{"formula": "WSSe", "sg": "P3m1", "case": "P3m1 order with 33% unlike pairs", "xc": "GFN1-xTB (tight binding)", "remark": "doubtful: it relaxed to a cell whose proportions differ from the given one's by over 8%", "total energy with respect to the P3m1 configuration with 13% unlike-atom pairs [meV per atom]": -4.858}
{"formula": "Cu4Cd2SnSiS2Se6", "sg": "Cm", "case": "+3% uniaxial strain along [001]", "xc": "GGA-PBEsol", "cell volume per atom [Å³ per atom]": 22}
{"formula": "Be2Cd3SSe4", "sg": "I-4m2", "case": "-3% biaxial strain in the (001) plane", "xc": "HSE", "cell volume per atom [Å³ per atom]": 22}
{"formula": "VPt4Si5", "sg": "P3m1", "xc": "GGA-PBEsol", "lowest zone-centre optic mode frequency (negative when imaginary) [1/cm]": -29.26}